With transition-state theory on ωB97M-V//r²SCAN+rVV10, we obtain for tricarbonyl(trimethylenemethane)ruthenium adsorbed on a full inhibitor layer of benzotriazole (bound by benzotriazole + OH* → C6H4N3* + H2O; 2.1 per nm²), less one molecule per cell, on amorphous SiO₂ surface bearing 4.1 OH groups per nm² (1.45 nm² supercell) (remark: not checked against measurements; one patch of a glass that a learned potential made; the reference layer relaxed to a lower form; the slab has a lower form; with estimated vibrations) an Arrhenius activation energy of molecular desorption at 250 °C of 0.68 eV, a 150 °C rate constant for desorption as the intact molecule, as log10(k/s⁻¹) of 9.4, a 250 °C rate constant for desorption as the intact molecule, as log10(k/s⁻¹) of 11.0 and a 350 °C rate constant for desorption as the intact molecule, as log10(k/s⁻¹) of 12.0.